Simulation summary

## a-InGaZnO4 obtained at a quenching rate of 3 K ps⁻¹, O atom (bonded to 3 Ga at 1.85 to 1.89 Å), defect-free, quenched sample 5
HSE06 on r2SCAN geometries results
remark: such values missed their lab check; a learned potential made the glass
¹⁷O quadrupole coupling constant (C_Q): 5.67 MHz

## As(OEt)3 adsorbed on α-cristobalite SiO2(101) with 4.9 single silanols per nm², coverage 0.61 per nm², intact
RPBE-D3//r2SCAN+rVV10 results
remark: the same calculation in r2SCAN+rVV10 missed its lab check
adsorbate binding energy Eb (more negative = stronger binding): -1.01 eV